1. SbAgSn$_2$Al$_2$ in P$\bar{6}$m2: PET-OMat-S (machine-learned potential) V/N 23 Å3/atom
2. platinum germanide Pt$_2$Ge$_3$ in Pnma, +2.4% uniaxial strain parallel to [001]: r2SCAN meta-GGA electronic density of states near the Fermi level (within about 0.4 eV) 0.252 states/eV per atom, E(ε) − E(0) 5.440 meV/atom, uniaxial stress (tension positive) 4.164 GPa